SiO2 (silica) [Cmc2_1] | r2SCAN+rVV10 | calculated density: 2.01 g cm⁻³ | E_hull (compound itself excluded from the hull): 31 meV per atom | cohesive energy E_c: 6.53 eV per atom [experiment: SiO2 (amorphous, fused quartz): density 2200 kg/m³ (298 K); SiO2 (phase not stated): cohesive energy 1864.9 kJ/mol (enthalpy of atomisation at 298 K)]
PtAlCrSe4 [Imma] | r2SCAN+rVV10 | calculated density: 6.50 g cm⁻³ | E_hull (compound itself excluded from the hull): 169 meV per atom | cohesive energy E_c: 4.11 eV per atom